Calculated properties

We ran r²SCAN+rVV10 on the etch step (*Si)2(*SiH)Si(OH) + H2O(g) + NH3(g) → (*Si)(*SiH)Si(OH)2 + *SiH + NH3(g) (H2O breaking the Si-Si back bond, with NH3 as the proton's relay) on H-terminated Si(100)-(2×1) (one H per dimer atom) (1.18 nm² cell) (remark: the saddle covers only a later part of the step) and found that its ZPE correction to Ea (adsorbed state → TS) is -0.11 eV and its ZPE correction to ETS (referenced to the separated reactants) is 0.05 eV.
We ran r²SCAN+rVV10 on the reaction O-H* + SiMe3(NMe2) → O-SiMe2(NMe2)* + CH4 (first ligand exchange) on OH-covered a-SiO2 with 4.1 OH nm⁻² (1.45 nm² cell) (remark: one patch of a glass that a learned potential made) and found that its zero-point vibrational energy (ZPVE) correction to the barrier height, measured from the adsorbed state is 0.03 eV, its zero-point correction to ETS, with the separated reactants as the zero of energy is 0.03 eV, its zero-point energy correction to the adsorption energy before reaction is 0.00 eV and its ΔE_ZPE of the overall reaction, from separated reactants to separated products is -0.02 eV.
We ran r²SCAN+rVV10 on the reaction SiH4(g) → SiH3* + H* (dissociative adsorption) at two neighbouring rebonded atoms at a step's foot (bare Ge and bare Ge) on otherwise H-covered Si(001)-(2×1) with SB steps (rebonded) (4.73 nm² cell) and found that its zero-point vibrational energy (ZPVE) correction to the barrier height, measured from the adsorbed state is -0.03 eV, its zero-point correction to ETS, with the separated reactants as the zero of energy is -0.01 eV, its zero-point energy correction to the adsorption energy before reaction is 0.02 eV and its ΔE_ZPE of the product state, referenced to the separated reactants is 0.04 eV.
We ran r²SCAN+rVV10 on the ligand transfer F* + TiCl4 → Cl* + TiFCl3, which hands Cl to a top Al atom (originally bonded to 2 O and 2 F) on fluorinated α-Al2O3(0001), with 10.2 F per nm² (1.37 nm² cell) (remark: the starting site has a lower form) and found that its ΔZPE of activation from the adsorbed state is -0.01 eV, its ZPE(TS) − ZPE(separated reactants) is 0.01 eV, its zero-point correction to the adsorption energy before reaction is 0.02 eV and its zero-point contribution to the reaction energy with reactants and products both at infinite separation is -0.01 eV.
When the ligand transfer F* + TiCl4 → Cl* + TiFCl3, which hands Cl to a top Sn atom (originally bonded to 6 F) on SnF4 (001) (1.65 nm² cell) is calculated with r²SCAN+rVV10, the ΔZPE of activation from the adsorbed state is 0.00 eV, the ZPE(TS) − ZPE(separated reactants) is 0.02 eV, the zero-point correction to the adsorption energy before reaction is 0.02 eV and the zero-point contribution to the reaction energy with reactants and products both at infinite separation is 0.00 eV.
When the etch step *MoOCl2 + *Cl → MoOCl3(g) (the Mo is an adatom, and takes Cl from the terrace) on Mo(110) with 5.4×10¹⁴ cm⁻² Cl adsorbed on the terrace (1.12 nm² cell) is calculated with r²SCAN+rVV10 (remark: a structure isn't fully relaxed; the saddle may be that of another motion), the zero-point correction to the activation barrier (from an intermediate) is -0.02 eV.
When the reaction AsH3(g) → AsH2* + H* (dissociative adsorption) at the two atoms of one dimer (bare Ge and bare Ge) on clean Ge(001)-2×1, strained by −3.0% in its plane (2.41 nm² cell) is calculated with r²SCAN+rVV10, the zero-point vibrational energy (ZPVE) correction to the barrier height, measured from the adsorbed state is -0.09 eV, the zero-point correction to ETS, with the separated reactants as the zero of energy is -0.03 eV, the zero-point energy correction to the adsorption energy before reaction is 0.06 eV and the ΔE_ZPE of the product state, referenced to the separated reactants is 0.04 eV.
We ran r²SCAN+rVV10 on the reaction SiH4(g) → SiH3* + H* (dissociative adsorption; SiH3 goes to the As atom and H to the Ga atom) at the two atoms of one dimer (bare Ga and bare As) on clean GaAs(001)-c(4×4)α (the dimer is the middle one of its block, 1.28 nm² cell) and found that its zero-point vibrational energy (ZPVE) correction to the barrier height, measured from the adsorbed state is -0.04 eV, its zero-point correction to ETS, with the separated reactants as the zero of energy is 0.00 eV, its zero-point energy correction to the adsorption energy before reaction is 0.04 eV and its ΔE_ZPE of the product state, referenced to the separated reactants is 0.02 eV.
We ran r²SCAN+rVV10 on the reaction Ti(NMe2)4 → Ti(NMe2)3* + NMe2* (dissociative adsorption) on bare Cu(111) (0.88 nm² cell) (remark: crowded by its periodic images) and found that its zero-point vibrational energy (ZPVE) correction to the barrier height, measured from the adsorbed state is -0.04 eV and its zero-point correction to ETS, with the separated reactants as the zero of energy is -0.03 eV.
We ran r²SCAN+rVV10 on the etch step *Zr + *OH + HF(g) → *Zr-F + H2O(g) (HF turning OH into H2O) on hydroxylated m-ZrO2(001) [7.5 bridging OH nm⁻²] (1.07 nm² cell) and found that its ΔZPE of activation from the adsorbed state is -0.04 eV, its ZPE(TS) − ZPE(separated reactants) is 0.05 eV, its zero-point correction to the adsorption energy before reaction is 0.09 eV and its zero-point contribution to the reaction energy with reactants and products both at infinite separation is 0.00 eV.
When the reaction N-AlMe(OiPr)* + NH3 → N-Al(NH2)(OiPr)* + CH4 (co-reactant's ligand exchange; following N-H* + AlMe2(OiPr) → N-AlMe(OiPr)* + CH4; the grafted Al is bonded to one N and two NH2 of the surface) on β-Si3N4(0001) substrate with reactive-site densities of 6.0 NH2/nm² and 6.0 NH/nm² (1.50 nm² cell) is calculated with r²SCAN+rVV10, the zero-point vibrational energy (ZPVE) correction to the barrier height, measured from the adsorbed state is -0.13 eV, the zero-point correction to ETS, with the separated reactants as the zero of energy is -0.06 eV, the zero-point energy correction to the adsorption energy before reaction is 0.07 eV and the ΔE_ZPE of the overall reaction, from separated reactants to separated products is 0.00 eV.
When the reaction O-HfI3* + H2O → O-HfI2(OH)* + HI (co-reactant's ligand exchange; following O-H* + HfI4 → O-HfI3* + HI; the grafted Hf is bonded to two O and one OH of the surface) on hydroxylated m-HfO2(-111), OH_t = 2.3 nm⁻² and OH_br = 2.3 nm⁻² (t = terminal, br = bridging) (1.31 nm² cell) is calculated with r²SCAN+rVV10, the zero-point vibrational energy (ZPVE) correction to the barrier height, measured from the adsorbed state is -0.17 eV, the zero-point correction to ETS, with the separated reactants as the zero of energy is -0.07 eV, the zero-point energy correction to the adsorption energy before reaction is 0.10 eV and the ΔE_ZPE of the overall reaction, from separated reactants to separated products is -0.10 eV.